Calculated properties

At the r2SCAN meta-GGA level, Sc2NiAl4Si2 (No. 139) shows an EFG V_zz (Sc) of -0.15 ×10²¹ V/m², a Sc-site field-gradient asymmetry parameter of 0.00, a Sc NQCC (absolute value) of 0.797 MHz, a maximum scandium nuclear quadrupole resonance (NQR) frequency of 0.171 MHz, an EFG V_zz (Ni) of 2.63 ×10²¹ V/m² and a Ni-site field-gradient asymmetry parameter of 0.00.
At the r2SCAN meta-GGA level, Li2TiOsO6 (R3) shows an EFG V_zz (Ti) of -0.76 ×10²¹ V/m², a Ti-site field-gradient asymmetry parameter of 0.77, a Ti NQCC (absolute value) of 4.57 MHz and a maximum titanium nuclear quadrupole resonance (NQR) frequency of 0.918 MHz.
According to r2SCAN meta-GGA, ZrZnSi (Pnma) has an EFG V_zz (Zr) of -3.39 ×10²¹ V/m², a Zr-site field-gradient asymmetry parameter of 0.19, a Zr NQCC (absolute value) of 14.4 MHz, a maximum zirconium nuclear quadrupole resonance (NQR) frequency of 4.29 MHz, an EFG V_zz (Zn) of 2.80 ×10²¹ V/m² and a Zn-site field-gradient asymmetry parameter of 0.30.
At the r2SCAN+U+rVV10 level, K5VI8 (No. 65) shows an EFG V_zz (V) of -8.20 ×10²¹ V/m², a V-site field-gradient asymmetry parameter of 0.03, a V NQCC (absolute value) of 10.3 MHz and a maximum vanadium nuclear quadrupole resonance (NQR) frequency of 2.21 MHz.
At the r2SCAN meta-GGA level, CoRh5Ir4 (No. 123) shows an EFG V_zz (Co) of 3.41 ×10²¹ V/m², a Co-site field-gradient asymmetry parameter of 0.00, a Co NQCC (absolute value) of 34.6 MHz and a maximum cobalt nuclear quadrupole resonance (NQR) frequency of 7.42 MHz.
At the r2SCAN+rVV10 level, InAsS3 (Cmc21) shows an EFG V_zz (In) of 5.05 ×10²¹ V/m², an In-site field-gradient asymmetry parameter of 0.09, an In NQCC (absolute value) of 94.3 MHz, a maximum indium nuclear quadrupole resonance (NQR) frequency of 15.7 MHz, an EFG V_zz (As) of -7.82 ×10²¹ V/m² and an As-site field-gradient asymmetry parameter of 0.36.
According to r2SCAN meta-GGA, Y2ScPt3Si4 (No. 115) has an EFG V_zz (Y) of 3.68 ×10²¹ V/m², an Y-site field-gradient asymmetry parameter of 0.61, an EFG V_zz (Sc) of 0.18 ×10²¹ V/m², a Sc-site field-gradient asymmetry parameter of 0.00, a Sc NQCC (absolute value) of 0.974 MHz and a maximum scandium nuclear quadrupole resonance (NQR) frequency of 0.209 MHz.
At the r2SCAN meta-GGA level, CoPdPt3 (C2/m) shows an EFG V_zz (Co) of 4.55 ×10²¹ V/m², a Co-site field-gradient asymmetry parameter of 0.09, a Co NQCC (absolute value) of 46.2 MHz, a maximum cobalt nuclear quadrupole resonance (NQR) frequency of 9.90 MHz, an EFG V_zz (Pd) of -2.17 ×10²¹ V/m² and a Pd-site field-gradient asymmetry parameter of 0.77.